Simulation summary

GaAlNAs (P3m1) was studied in PET-OMat-S (machine-learned potential) (remark: without LO-TO splitting), where its highest-frequency Γ mode without LO–TO splitting equals 640 cm-1.
ordered InP$_{0.5}$As$_{0.5}$ (No. 156) ([0001] axis strained uniaxially by -1.5%) was studied in DFT-PBEsol (remark: without LO-TO splitting), where its highest-frequency Γ mode without LO–TO splitting equals 306 cm-1.
TiSiC$_{2}$ (No. 160) was studied in PET-MAD-S 1.6 (machine-learned potential) (remark: without LO-TO splitting), where its highest-frequency Γ mode without LO–TO splitting equals 781 cm-1.
rubidium gallium telluride (RbGaTe$_{2}$) (No. 194) was studied in MACE-MPA-0 (machine-learned potential) (remark: without LO-TO splitting), where its highest-frequency Γ mode without LO–TO splitting equals 129 cm-1.
Within SevenNet-l3i5 (machine-learned potential), B2 RuTi ([001] axis strained uniaxially by +2%) (remark: without LO-TO splitting) is found to have a highest-frequency Γ mode without LO–TO splitting of 150 cm-1.
Within MACE-MPA-0 (machine-learned potential), strontium hafnium lead oxide (Sr$_{2}$HfPbO$_{6}$) (No. 225) (remark: without LO-TO splitting) is found to have a highest-frequency Γ mode without LO–TO splitting of 775 cm-1.
Within MACE-MPA-0 (machine-learned potential), ordered Hf$_{0.5}$Ti$_{0.5}$TaSi$_{2}$ (No. 160) (remark: without LO-TO splitting) is found to have a highest-frequency Γ mode without LO–TO splitting of 353 cm-1.
rock-salt CeO was studied in SevenNet-0 (machine-learned potential) (remark: without LO-TO splitting), where its highest-frequency Γ mode without LO–TO splitting equals 249 cm-1.